DFT results

When an O atom (bonded to 3 Ga; 3.43 Å from the defect) at an O vacancy holding one H (charge +1; as H on metal; the missing O was bonded to 2 Ga and 2 Zn; nearest metals Zn at 1.9 Å, Ga at 1.9 Å, Zn at 2.4 Å, Ga at 2.4 Å and Zn at 3.4 Å) in gallium zinc oxide (amorphous, 2 Ga per 1 Zn) is calculated with r²SCAN (remark: not checked against measurements; a learned potential made the glass; without the cell's charged background, about 0.2 eV higher per unit of positive charge; with the core hole its sign may differ), the initial-state O 1s binding-energy shift (relative to its element's mean in the defect-free film) is 0.03 eV and the initial-state O 1s binding-energy shift (relative to the same atom without the defect) is 0.26 eV.
When an O atom (bonded to 2 In and 2 Zn; 3.01 Å from the defect) at an O vacancy holding one H (charge +1; as H on metal; the missing O was bonded to 3 In and 1 Ga; nearest metals Ga at 1.9 Å, In at 2.2 Å, In at 2.3 Å, In at 2.7 Å and Zn at 3.0 Å) in amorphous In-Ga-Zn-O (In:Ga:Zn = 3:1:2) is calculated with r²SCAN (remark: not checked against measurements; a learned potential made the glass; without the cell's charged background, about 0.2 eV higher per unit of positive charge; with the core hole its sign may differ), the initial-state O 1s binding-energy shift (relative to its element's mean in the defect-free film) is -0.44 eV and the initial-state O 1s binding-energy shift (relative to the same atom without the defect) is 0.04 eV.
When an O atom (neighbours In at 2.03 Å (which has 6 O), In at 2.07 Å (5 O), In at 2.15 Å (6 O); 2.72 Å from the defect) at an O vacancy holding one H (charge +1; as H on metal; the missing O was bonded to 2 In and 2 Ga; nearest metals Ga at 1.8 Å, Ga at 2.6 Å, In at 2.7 Å, Ga at 3.5 Å and Ga at 3.5 Å) in indium gallium oxide (amorphous, 2 In per 1 Ga) is calculated with r²SCAN (remark: not checked against measurements; a learned potential made the glass; includes a lasting rearrangement of the glass; without the cell's charged background, about 0.2 eV higher per unit of positive charge; with the core hole its sign may differ), the initial-state O 1s binding-energy shift (relative to its element's mean in the defect-free film) is -0.38 eV and the initial-state O 1s binding-energy shift (relative to the same atom without the defect) is -0.72 eV.
When an O atom (bonded to 4 Zn; 2.93 Å from the defect) at an O vacancy (charge 0; the missing O was bonded to 4 Zn; nearest metals Zn at 1.6 Å, Zn at 1.7 Å, Zn at 1.8 Å, Zn at 2.5 Å and In at 3.0 Å) in indium zinc oxide (amorphous, 1 In per 5 Zn) is calculated with r²SCAN (remark: not checked against measurements; a learned potential made the glass; it may ionize in a larger cell; with the core hole its sign may differ), the initial-state O 1s binding-energy shift (relative to its element's mean in the defect-free film) is 0.43 eV and the initial-state O 1s binding-energy shift (relative to the same atom without the defect) is 0.10 eV.
When an O atom (bonded to 4 Zn; 2.97 Å from the defect) at an O vacancy holding one H (charge +1; as H on metal; the missing O was bonded to 1 Ga and 2 Zn; nearest metals Zn at 1.8 Å, Ga at 1.8 Å, Ga at 2.8 Å, Zn at 2.9 Å and Zn at 3.4 Å) in amorphous In-Ga-Zn-O (In:Ga:Zn = 1:3:6) is calculated with r²SCAN (remark: not checked against measurements; a learned potential made the glass; without the cell's charged background, about 0.2 eV higher per unit of positive charge; with the core hole its sign may differ), the initial-state O 1s binding-energy shift (relative to its element's mean in the defect-free film) is 0.04 eV and the initial-state O 1s binding-energy shift (relative to the same atom without the defect) is 0.12 eV.
When an O atom (bonded to 1 In and 2 Ga; 3.49 Å from the defect) at an O vacancy holding one H (charge -1; as H on metal; the missing O was bonded to 2 Ga and 1 Zn; nearest metals Zn at 1.6 Å, Ga at 1.7 Å, Ga at 1.9 Å, Ga at 3.2 Å and Ga at 3.2 Å) in amorphous In-Ga-Zn-O (In:Ga:Zn = 1:4:1) is calculated with r²SCAN (remark: not checked against measurements; a learned potential made the glass; metals trap two of the electrons, and in HSE06 such forms are almost never as stable as charge +1; without the cell's charged background, about 0.2 eV higher per unit of positive charge; with the core hole its sign may differ), the initial-state O 1s binding-energy shift (relative to its element's mean in the defect-free film) is 0.18 eV and the initial-state O 1s binding-energy shift (relative to the same atom without the defect) is -0.42 eV.
When an O atom (bonded to 3 In; to 4 In without the defect; 2.43 Å from the defect) at an O vacancy holding one H (charge +1; as H on metal; the missing O was bonded to 4 In; nearest metals In at 2.1 Å, In at 2.2 Å, In at 2.4 Å, In at 2.8 Å and Zn at 3.7 Å) in indium zinc oxide (amorphous, 2 In per 1 Zn) is calculated with r²SCAN (remark: not checked against measurements; a learned potential made the glass; the structure isn't a minimum in HSE06; without the cell's charged background, about 0.2 eV higher per unit of positive charge; with the core hole its sign may differ), the initial-state O 1s binding-energy shift (relative to its element's mean in the defect-free film) is -0.24 eV and the initial-state O 1s binding-energy shift (relative to the same atom without the defect) is 0.24 eV.
We ran r²SCAN on an O atom (bonded to 2 Ga and 1 Zn; 3.04 Å from the defect) at interstitial H (charge -1; as H on metal; nearest metals Ga at 1.6 Å, In at 2.1 Å, Zn at 2.9 Å, Zn at 3.4 Å and Zn at 3.4 Å) in amorphous In-Ga-Zn-O (In:Ga:Zn = 1:2:1) (remark: not checked against measurements; a learned potential made the glass; usually not the lowest form at this charge; includes a lasting rearrangement of the glass; without the cell's charged background, about 0.2 eV higher per unit of positive charge; with the core hole its sign may differ) and found that its initial-state O 1s binding-energy shift (relative to its element's mean in the defect-free film) is 0.05 eV and its initial-state O 1s binding-energy shift (relative to the same atom without the defect) is -0.08 eV.
We ran r²SCAN on an O atom (of a hydroxyl; neighbours Ga at 1.88 Å (which has 4 O), Ga at 2.02 Å (5 O); H at 0.975 Å; 0.97 Å from the defect) at interstitial H (charge -1; as a hydroxyl; nearest metals Ga at 2.4 Å, Ga at 2.4 Å, In at 3.0 Å, In at 3.0 Å and Zn at 3.3 Å) in amorphous In-Ga-Zn-O (In:Ga:Zn = 3:1:1) (remark: not checked against measurements; a learned potential made the glass; metals trap two of the electrons, and in HSE06 such forms are almost never as stable as charge +1; includes a lasting rearrangement of the glass; without the cell's charged background, about 0.2 eV higher per unit of positive charge; with the core hole its sign may differ) and found that its initial-state O 1s binding-energy shift (relative to its element's mean in the defect-free film) is 0.18 eV and its initial-state O 1s binding-energy shift (relative to the same atom without the defect) is -0.14 eV.
We ran r²SCAN on an O atom (bonded to 2 Ga and 1 Zn; 3.79 Å from the defect) at interstitial H (charge -1; as a hydroxyl; nearest metals Ga at 2.4 Å, Ga at 2.5 Å, Zn at 2.8 Å, Ga at 2.9 Å and Ga at 3.0 Å) in gallium zinc oxide (amorphous, 5 Ga per 1 Zn) (remark: not checked against measurements; a learned potential made the glass; metals trap two of the electrons; includes a lasting rearrangement of the glass; without the cell's charged background, about 0.2 eV higher per unit of positive charge; with the core hole its sign may differ) and found that its initial-state O 1s binding-energy shift (relative to its element's mean in the defect-free film) is 0.08 eV and its initial-state O 1s binding-energy shift (relative to the same atom without the defect) is 0.10 eV.
When an O atom (bonded to 2 In, 1 Ga and 1 Zn; 3.37 Å from the defect) at two interstitial H from a split H2 (charge 0; as one H on metal and a hydroxyl; the metals nearest to either H are Zn at 1.9 Å, In at 1.9 Å, Ga at 2.4 Å, In at 2.5 Å and Zn at 3.2 Å) in amorphous InGaZnO4 of low density (4.75 g/cm³) is calculated with r²SCAN (remark: not checked against measurements; a learned potential made the glass; with the core hole its sign may differ), the initial-state O 1s binding-energy shift (relative to its element's mean in the defect-free film) is 0.67 eV and the initial-state O 1s binding-energy shift (relative to the same atom without the defect) is 0.26 eV.
We ran r²SCAN on an O atom (bonded to 1 Ga and 2 Zn; 3.81 Å from the defect) at interstitial H (charge +1; as a hydroxyl; nearest metals Ga at 2.4 Å, Zn at 2.6 Å, Ga at 3.2 Å, Zn at 3.4 Å and Zn at 3.6 Å) in gallium zinc oxide (amorphous, 1 Ga per 1 Zn) (remark: not checked against measurements; a learned potential made the glass; includes a lasting rearrangement of the glass; without the cell's charged background, about 0.2 eV higher per unit of positive charge; with the core hole its sign may differ) and found that its initial-state O 1s binding-energy shift (relative to its element's mean in the defect-free film) is -0.33 eV and its initial-state O 1s binding-energy shift (relative to the same atom without the defect) is 0.08 eV.
We ran r²SCAN on an O atom (bonded to 3 In and 1 Ga; 2.55 Å from the defect) at interstitial H (charge -1; as H on metal; nearest metals Ga at 1.6 Å, Ga at 2.9 Å, In at 2.9 Å, In at 3.0 Å and Ga at 3.2 Å) in amorphous In-Ga oxide (In:Ga = 3:1) (remark: not checked against measurements; a learned potential made the glass; usually not the lowest form at this charge; without the cell's charged background, about 0.2 eV higher per unit of positive charge; with the core hole its sign may differ) and found that its initial-state O 1s binding-energy shift (relative to its element's mean in the defect-free film) is -0.32 eV and its initial-state O 1s binding-energy shift (relative to the same atom without the defect) is -0.32 eV.
When an O atom (bonded to 3 Ga; 3.16 Å from the defect) at an O vacancy (charge +2; the missing O was bonded to 1 In and 2 Ga; nearest metals In at 2.0 Å, Ga at 2.3 Å, Ga at 2.5 Å, Ga at 3.5 Å and Ga at 3.7 Å) in amorphous In-Ga-Zn oxide (In:Ga:Zn = 2:3:1) is calculated with r²SCAN (remark: not checked against measurements; a learned potential made the glass; includes a lasting rearrangement of the glass; without the cell's charged background, about 0.2 eV higher per unit of positive charge; with the core hole its sign may differ), the initial-state O 1s binding-energy shift (relative to its element's mean in the defect-free film) is -0.16 eV and the initial-state O 1s binding-energy shift (relative to the same atom without the defect) is -0.15 eV.
When an O atom (bonded to 1 In and 3 Zn; to 2 In and 2 Zn without the defect; 2.79 Å from the defect) at an O vacancy holding two H (charge 0; as two H on metals; the missing O was bonded to 3 In; nearest metals In at 2.0 Å, In at 2.1 Å, In at 2.2 Å, In at 3.3 Å and Zn at 3.3 Å) in indium zinc oxide (amorphous, 5 In per 1 Zn) is calculated with r²SCAN (remark: not checked against measurements; a learned potential made the glass; with the core hole its sign may differ), the initial-state O 1s binding-energy shift (relative to its element's mean in the defect-free film) is -0.12 eV and the initial-state O 1s binding-energy shift (relative to the same atom without the defect) is 0.13 eV.
We ran r²SCAN on an O atom (bonded to 2 In and 2 Zn; 1.60 Å from the defect) at an O vacancy holding two H (charge +2; as one H on metal and a hydroxyl; the missing O was bonded to 3 In and 1 Zn; nearest metals Zn at 1.8 Å, In at 2.2 Å, In at 2.3 Å, In at 2.8 Å and In at 3.0 Å) in indium zinc oxide (amorphous, 1 In per 1 Zn) (remark: not checked against measurements; a learned potential made the glass; without the cell's charged background, about 0.2 eV higher per unit of positive charge; with the core hole its sign may differ) and found that its initial-state O 1s binding-energy shift (relative to its element's mean in the defect-free film) is 0.18 eV and its initial-state O 1s binding-energy shift (relative to the same atom without the defect) is 0.29 eV.